Calculated properties

Q: What does DFT (PBE) give for Zr3GeO8 (space group P2/m) (on the lattice of Sn3GeO8)?
A: The mean distance to the nearest neighbour is 2.004 Å and the mean distance from the Zr site to its 6 nearest neighbours is 2.085 Å.

Task: estimate the DFT (PBEsol) result for Ti3MoAl8 (space group Amm2).
Answer: density of states within about 0.4 eV of the Fermi level 0.561 states/eV per atom

Q: What does rev-vdW-DF2 give for Ge2SbGaTe5 (space group P3m1) (+1% biaxial strain in the (0001) plane)?
A: The density of states within about 0.2 eV of the Fermi level is 0.272 states/eV per atom, the energy relative to the unstrained cell is 1.044 meV/atom and the mean in-plane stress, positive in tension is 0.636 GPa.

Q: What does SevenNet-0 (machine-learned potential) give for tetragonal Pb2HfNbO6 (space group P4/mmm, tetragonal)?
A: The lowest optical phonon at the zone centre (negative if imaginary) is -81.17 cm⁻¹.

Q: What does DFT (PBEsol) give for NaVO<sub>2</sub> (space group C2/m) (+1% (001) biaxial strain, out-of-plane dimension fixed)?
A: The mean distance to the nearest neighbour is 2.098 Å, the shortest distance from O to its first shell of neighbours is 2.017 Å and the longest distance from O to its first shell of neighbours is 2.058 Å.

Task: estimate the DFT-LDA result for a sheet of GaTe (on the lattice of GaSe).
Answer: ionization potential 4.47 eV

Task: estimate the DFT (PBEsol) result for MnMo<sub>3</sub>P<sub>4</sub> (space group P-6m2).
Answer: volume 13.5 Å³/atom

Q: What does r2SCAN meta-GGA give for K3Sb2Cl9 (space group P321) (-1.5% biaxial strain in the (0001) plane)?
A: The strain normal to the (0001) plane is 1.064 %.

Q: What does PBE+U give for Na<sub>2</sub>InMnF<sub>8</sub> (space group Cmcm)?
A: The largest spin moment on one atom is 3.830 μB.

Task: estimate the rSCAN result for ordered Zr<sub>1.5</sub>Ti<sub>1.5</sub>Hg (space group R32) (+2% (10-10) biaxial strain, out-of-plane dimension fixed).
Answer: calculated band gap 0.00 eV

Task: estimate the DFT (PBEsol) result for a nanosheet of TaWS<sub>2</sub>Se<sub>2</sub> (in-plane uniaxial ε = -0.8%, ⊥ shortest lattice translation) (remark: doubtful).
Answer: work function 5.59 eV

Task: estimate the PET-MAD-S 1.6 (machine-learned potential) result for GeBi<sub>2</sub>Se<sub>2</sub>Te<sub>2</sub> (space group R3m).
Answer: formation energy 0.00 eV/atom